Simulation summary

Within HSE06, ordered Sc0.4In0.2Al0.2Ga0.2N (space group Cm) is found to have a computed band gap of 3.10 eV.

SnPbSi (space group P-3m1) was studied in r²SCAN+SOC, where its density of states within about 0.2 eV of the Fermi level equals 0.182 states/eV per atom.

Within PET-OMAD-S (machine-learned potential), Sc2MoB6 (space group P6/mmm) (remark: without LO-TO splitting) is found to have a highest zone-center phonon of 868 cm⁻¹.

LaGa2Ge2 (space group I4/mmm) was studied in PET-OMAD-S (machine-learned potential), where its elastic constant C11 equals 69.25 GPa, its elastic constant C12 equals 64.86 GPa, its elastic constant C13 equals 48.66 GPa, its elastic constant C33 equals 119.2 GPa and its elastic constant C44 equals 6.36 GPa.

K2Na2SnO4 (space group C2/m) was studied in HSE06, where its density equals 3.550 g/cm³, its mean distance to the nearest neighbour equals 2.243 Å, its lattice constant a equals 12.40 Å, its lattice constant b equals 3.405 Å, its lattice constant c equals 8.632 Å and its β of the conventional cell equals 128.0 °.

Within r2SCAN, Tl3NbS4 (space group I-43m) (remark: without LO-TO splitting) is found to have a highest zone-center phonon of 418 cm⁻¹.

Ca2CuO2Cl (space group R-3m) was studied in PBEsol, where its shear modulus (Hill average) equals 25.20 GPa, its Young's modulus (Hill average) equals 67.09 GPa, its elastic constant C11 equals 105.2 GPa, its elastic constant C12 equals 52.89 GPa and its elastic constant C13 equals 41.34 GPa.

Within r2SCAN, ZnLuGaSe2STe (space group P1) is found to have a bulk modulus of 32 GPa.

Ba8NiPt3 (space group R-3m) was studied in PBEsol, where its bulk modulus equals 15 GPa.

Within BLYP, ZrCuGe2 (space group P4/nmm) is found to have a volume of 17.9 Å³ per atom.

Within RPA@r²SCAN, GaB2P3 (space group P3m1) is found to have a formation energy of -0.28 eV per atom.

Within LDA, Sb2S2Se (space group R-3m) (at 4.5 GPa) is found to have a volume of 21.9 Å³ per atom.

NiAuIn2 (space group R3m) was studied in PBEsol, where its lowest optical phonon at the zone centre (negative if imaginary) equals 50.14 cm⁻¹.

MgAg2SnS4 (space group I-42m) was studied in TPSS, where its electron effective mass equals 0.17 electron masses.

half-Heusler TiRhSb was studied in LDA, where its Poisson's ratio (Hill average) equals 0.335, its longitudinal speed of sound in a polycrystal equals 5.480 km/s, its transverse speed of sound in a polycrystal equals 2.727 km/s and its elastic Debye temperature equals 346.4 K.

ZnMoF6 (space group R-3) was studied in WC, where its magnetic moment equals 0.25 μB per atom.